First-principles data

With HISS + one-dimensional multiphonon theory with HSE06 coupling, we obtain for Sb on Y's site in cubic Y2O3 in Ia-3 (on the Y site with 6 O neighbours at a mean 2.28 Å, net spin 1 μB at charge +1 and 0 μB at charge 0) (remark: one charge is never the lowest (negative U); other routes probably dominate; such values missed their lab check badly, and real capture can be far faster) a direct MPE electron capture cross section at room temperature (initial charge +1) of 8.2e-18 cm². With r2SCAN + one-dimensional multiphonon theory with HSE06 coupling, we obtain for a Cu<sub>Si</sub> center in 3C-silicon carbide in F-43m (net spin 3 μB at charge 0 and 2 μB at charge -1) (remark: the spin is unsure; from an extrapolated curve; other routes probably dominate; such values missed their lab check badly, and real capture can be far faster) a direct MPE electron capture cross section at room temperature (initial charge 0) of 5.4e-17 cm². With DD-r2SCAN + one-dimensional multiphonon theory with HSE06 coupling, we obtain for a Rh<sub>Ge</sub> center in argutite (germania) (net spin 2 μB at charge +1 and 1 μB at charge 0) (remark: other routes probably dominate; such values missed their lab check badly, and real capture can be far faster) a direct multiphonon hole capture cross-section at room temperature, charge state 0 of 2e-20 cm². Calculations on a H<sub>i</sub> center in copper(I) oxide in Pn-3m (net spin 1 μB at charge 0 and 0 μB at charge -1, in a metastable form at charge -1) with DD-r2SCAN + one-dimensional multiphonon theory with HSE06 coupling (remark: such values missed their lab check badly, and real capture can be far faster) yield a direct MPE electron capture cross section at room temperature (initial charge 0) of 1.7e-17 cm².